Calculated properties

With DFT-r2SCAN, we obtain for Mg2Rh9Zn [P4/mmm] a N(E_F) of 1.11 per eV per atom.

With DFT-r2SCAN, we obtain for Zr3Co2In2 [Cmmm, orthorhombic] a N(E_F) of 0.42 per eV per atom.

Calculations on CoIn3 [Pnma] with DFT-r2SCAN yield a N(E_F) of 0.42 per eV per atom.

With DFT-r2SCAN, we obtain for VRh4Al5 [P4/mmm, tetragonal] a N(E_F) of 0.32 per eV per atom.

Calculations on CaAg4Zn [Pmma] with DFT-r2SCAN yield a N(E_F) of 0.38 per eV per atom.

Calculations on Sc2Ru [I4/mmm, tetragonal] with DFT-r2SCAN yield a N(E_F) of 0.12 per eV per atom.

Calculations on Sc5Rh4Ir [P4/mmm, tetragonal] with DFT-r2SCAN yield a N(E_F) of 0.26 per eV per atom.

Calculations on Zr3Rh4Sn [Pm] with DFT-r2SCAN yield a N(E_F) of 0.52 per eV per atom.

Calculations on ZrCo6Al5 [Cmmm, orthorhombic] with DFT-r2SCAN yield a N(E_F) of 0.25 per eV per atom.

Calculations on TiNbGa [P63/mmc, hexagonal] with DFT-r2SCAN yield a N(E_F) of 0.40 per eV per atom.

Calculations on Nb2TeSe3 [P3m1, trigonal] with r2SCAN+rVV10 yield a N(E_F) of 0.37 per eV per atom.

Calculations on Hg2CdSe3 [Cc] with r2SCAN+rVV10 yield a N(E_F) of 0.004 per eV per atom.